Calculated properties

Crystal & System & Functional & Remark & Result \\
\hline
wet-etch step in which aqueous HF$_{2}$⁻ and NH$_{4}$⁺ together break the Mo-O bond of the MoO$_{3}$ model MoO$_{2}$(OH)-OMoO$_{2}$OH & microsolvated by 3 additional H2O, c(preassociated etchant) = 1 mol/L, entering ligand first adds to the metal center & LC-ωPBE-D3(BJ)/SMD//B3LYP-D4 & this method missed its lab check; a lower path may exist; the metal has fewer neighbors than in many solids, so may react far more easily than its film; the metal may hold too few waters; ωB97M-V's barriers on metals are below measured ones; forms with a further bridge, which can be much lower, were left out & activation free energy at 25 °C (largest rise from the reactants or any earlier minimum) 41.9 kJ mol⁻¹; log10 of the per-bond transition state theory rate in s⁻¹ at 25 °C with 1 M preformed etchant complex 5.5 \\
breaking of the Ge–O bond of cluster Ge(GeH$_{3}$)$_{2}$(OH)–OGeH$_{3}$ (model of the native oxide on germanium) by HF$_{2}$⁻ ions in water & associative pathway, 3 additional explicit waters, etchant concentration 1 mol/L & LC-ωPBE-D3(BJ)/SMD//B3LYP-D4 & this method missed its lab check & activation free energy at 25 °C (largest rise from the reactants or any earlier minimum) 45.0 kJ mol⁻¹; log₁₀(k$_{TST}$/s⁻¹) per bond (25 °C, [etchant] = 1 M) 4.9 \\
reaction Ge(GeH$_{3}$)(OH)$_{2}$-GeH$_{3}$ + HF$_{2}$⁻ (Ge-Ge cleavage, aqueous, Ge cluster model) & 4 additional explicit water molecules, 1 M etchant, direct pathway without an adduct, not the lowest path found & ωB97M-V/C-PCM//B3LYP-D4 & this method missed its lab check; ωB97M-V's barriers for Ge and SiGe are far above those from measured etch rates & activation free energy at 25 °C (largest rise from the reactants or any earlier minimum) 111.9 kJ mol⁻¹ \\
Y-O bond-breaking reaction in wet etching of Y silicate by aqueous H$_{3}$PO$_{4}$ (cluster model Y(OH)$_{2}$(H$_{2}$O)-OSi(OH)$_{3}$) & 3 additional explicit water molecules, 1 M etchant, alternative to the lowest pathway found, incoming group binds to the metal first & r2SCAN-D4/SMD//B3LYP-D4 & this method missed its lab check; the metal has fewer neighbors than in many solids, so may react far more easily than its film; the metal may hold too few waters; ωB97M-V's barriers on metals are below measured ones; forms with a further bridge, which can be much lower, were left out & activation free energy at 25 °C (largest rise from the reactants or any earlier minimum) 44.4 kJ mol⁻¹ \\
aqueous SiHF$_{2}$-SiH$_{3}$ + H2O reaction assisted by NH$_{3}$ (Si–Si cleavage in a cluster model of silicon) & microsolvated by 3 extra waters, 1 mol/L etchant, associative route, not the most favorable path found & DLPNO-CCSD(T)/CBS//B3LYP-D4 plus ωB97M-V/SMD solvation & this method missed its lab check & activation free energy at 25 °C (largest rise from the reactants or any earlier minimum) 54.4 kJ mol⁻¹ \\
aqueous Si-O scission with F⁻ as the etching species (Si(OH)$_{2}$F-OSiH$_{3}$ cluster for SiO$_{2}$) & associative pathway, 2 additional explicit waters, etchant concentration 1 mol/L & LC-ωPBE-D3(BJ)/SMD//B3LYP-D4 & this method missed its lab check & activation free energy at 25 °C (largest rise from the reactants or any earlier minimum) 56.6 kJ mol⁻¹; log₁₀(k$_{TST}$/s⁻¹) per bond (25 °C, [etchant] = 1 M) 2.9 \\
aqueous cleavage of the B-O bond of B(OH)F-OSi(OH)3 (a cluster model of borosilicate glass) by F⁻ with NH4⁺ & extra explicit H2O: 3, etchant: 1 mol/L, preassociated, mechanism: associative & r2SCAN-D4/SMD//B3LYP-D4 & this method missed its lab check; rough, as its top isn't a saddle & activation free energy at 25 °C (largest rise from the reactants or any earlier minimum) 70.8 kJ mol⁻¹; log10 of the per-bond transition state theory rate in s⁻¹ at 25 °C with 1 M preformed etchant complex 0.4 \\
oxidation of the Ge–Ge bond in the Ge model cluster Ge(OH)$_{2}$F-GeH$_{3}$ by aqueous H$_{2}$O$_{2}$ & 3 addl. explicit H2O, 1 M etchant, alt. path (not lowest found), stepwise oxidation & ωB97M-V/SMD//B3LYP-D4 & this method missed its lab check; ωB97M-V's barriers for Ge and SiGe are far above those from measured etch rates & activation free energy at 25 °C (largest rise from the reactants or any earlier minimum) 117.3 kJ mol⁻¹ \\